{"formula": "Nb₂WGe₂", "sg": "P4/mbm", "xc": "PET-OMat-S (machine-learned potential)", "shear modulus (Hill average) [GPa]": 82.56, "Young's modulus (Hill average) [GPa]": 215.8, "elastic constant C11 [GPa]": 285.7, "elastic constant C12 [GPa]": 161.3, "elastic constant C13 [GPa]": 138.4, "elastic constant C33 [GPa]": 241.9}
{"formula": "Mn₃Al", "sg": "P6₃/mmc", "xc": "r2SCAN+rVV10", "remark": "not the ground state", "density of states within about 0.2 eV of the Fermi level [states/eV per atom]": 0.681, "spin polarisation near the Fermi level [%]": -51.66, "largest spin moment on one atom [μB]": 3.465}
{"formula": "BaTiAs2", "sg": "Cmcm", "xc": "HSE06 hybrid DFT", "calculated band gap [eV]": 0.0}
{"formula": "FeMn", "sg": "R3̄m", "xc": "BEEF-vdW", "remark": "not the ground state; doubtful", "volume [Å³ per atom]": 11}
{"formula": "Ca₂MgAg₄Al₃", "sg": "P4̄m2", "xc": "HSE06 hybrid DFT", "calculated band gap [eV]": 0.0}
{"formula": "CdHg3MgSe5", "sg": "Imm2", "case": "at 1.5 GPa", "xc": "B3LYP", "calculated band gap [eV]": 1.0}
{"formula": "Hf2SSeTe2", "sg": "Pmm2", "xc": "r2SCAN meta-GGA", "longest distance from Se to its first shell of neighbours [Å]": 2.799}
{"formula": "C₅H₈Cl₈Ta₂O₅", "sg": "P2₁/c", "xc": "r2SCAN+D3(BJ)", "shear modulus (Hill average) [GPa]": 4.77, "Young's modulus (Hill average) [GPa]": 12.40, "Poisson's ratio (Hill average)": 0.300}
{"formula": "Fe5Al6", "sg": "Immm", "xc": "EAM (force field)", "lowest optical phonon at the zone centre (negative if imaginary) [cm⁻¹]": -39.92}
{"formula": "TiW₂Mn", "sg": "P4/nmm", "case": "+2.4% equibiaxial strain in (001)", "xc": "r2SCAN meta-GGA", "lattice constant a [Å]": 4.449, "lattice constant c [Å]": 6.067, "density [g/cm³]": 13.01, "mean distance to the nearest neighbour [Å]": 2.665, "shortest distance from W to its first shell of neighbours [Å]": 2.675, "longest distance from W to its first shell of neighbours [Å]": 3.168}
{"formula": "HfTiIr4Zn2", "sg": "P4/mmm", "case": "P4/mmm order with 33% unlike pairs", "xc": "PET-OMat-S (machine-learned potential)", "energy relative to the P4/mmm order with 100% unlike pairs [meV/atom]": 20.94}
{"formula": "ScCo", "sg": "Cmcm", "case": "constrained to the YCo lattice", "xc": "MVS", "remark": "doubtful", "mean Fermi velocity [10⁵ m/s]": 2.510}
{"formula": "Sr₂Cu₂Cr₂TeS₅", "sg": "Pm", "xc": "PET-OMat-S (machine-learned potential)", "remark": "without LO-TO splitting", "highest zone-center phonon frequency [cm⁻¹]": 306}
{"formula": "Cd₂Mg₃S₃Se₂", "sg": "Imm2", "xc": "optB88-vdW", "mean electron effective mass [electron masses]": 0.19}
{"formula": "TiRuO₃", "sg": "R3̄m", "xc": "DFT (PBEsol)", "volume [Å³ per atom]": 11}
{"formula": "TiNbRu₂Co₂", "sg": "Imm2", "case": "(010) in-plane biaxial strain of +2.25%, no out-of-plane cell relaxation", "xc": "r2SCAN meta-GGA", "mean distance to the nearest neighbour [Å]": 2.581, "shortest distance from Ti to its first shell of neighbours [Å]": 2.833, "longest distance from Ti to its first shell of neighbours [Å]": 3.041}
{"formula": "CdZn₂BiSb", "sg": "P3̄m1", "case": "-1.5% equibiaxial strain in (0001)", "xc": "DFT (PBEsol)", "density of states within about 0.2 eV of the Fermi level [states/eV per atom]": 0.353, "energy relative to the unstrained cell [meV/atom]": 3.638, "mean in-plane stress, positive in tension [GPa]": -1.486}
{"formula": "Ge5Si4C", "sg": "Imm2", "xc": "MACE-MPA-0 (machine-learned potential)", "shear modulus (Hill average) [GPa]": 39.38, "Young's modulus (Hill average) [GPa]": 102.2, "Poisson's ratio (Hill average)": 0.297, "Vickers hardness (empirical estimate) [GPa]": 5.946, "longitudinal speed of sound in a polycrystal [km/s]": 5.736, "transverse speed of sound in a polycrystal [km/s]": 3.080}
{"formula": "RuAl₃", "sg": "P6₃/mmc", "case": "-2% equibiaxial strain in (112̄0)", "xc": "vdW-DF3-opt2", "density of states within about 0.2 eV of the Fermi level [states/eV per atom]": 0.275}
{"formula": "Na₂H₁₆SO₁₂", "sg": "P1̄", "case": "+1.5% equibiaxial strain in (001)", "xc": "DFT-LDA", "mean electron effective mass [electron masses]": 0.52}
{"formula": "Sc3O", "sg": "P6322", "xc": "WC", "remark": "doubtful: it includes the strain energy of another functional's geometry", "formation energy [eV per atom]": -1.6}
{"formula": "CGe13Si2", "sg": "P3m1", "xc": "PET-OMAD-S (machine-learned potential)", "bulk modulus [GPa]": 73}
{"formula": "InBPSb", "sg": "P4̄m2", "xc": "DFT (PBEsol)", "volume [Å³ per atom]": 20}
{"formula": "ScSiO", "sg": "R3̄m", "xc": "MACE-MPA-0 (machine-learned potential)", "elastic constant C44 [GPa]": 57.82, "Poisson's ratio (Hill average)": 0.228, "longitudinal speed of sound in a polycrystal [km/s]": 6.268, "transverse speed of sound in a polycrystal [km/s]": 3.720, "elastic Debye temperature [K]": 498.8}